Computed values

crystal  space group  case  functional  result  expt.
rock-salt magnesium selenide  #225  (001) surface plane, 13.6 Å film  SCAN  theoretical energy band gap 2.42 eV  bulk MgSe (zinc blende, F-43m): band gap 4.05 eV (300 K)
cubic Sn<sub>4</sub>GeC<sub>3</sub>  #215  -  PBEsol  bulk modulus B 101 GPa  -
tetragonal LaPd<sub>2</sub>Sb<sub>2</sub> (lanthanum palladium antimonide)  #129  (100) surface plane, 9.3 Å film  r²SCAN  work function Φ 4.15 eV  -
diamond (carbon)  -  (111) surface plane, 10.3 Å film, hydrogen-capped  PBE0@PBE  theoretical smallest direct gap 4.062 eV  bulk C (diamond, Fd-3m): smallest direct gap 7.3 eV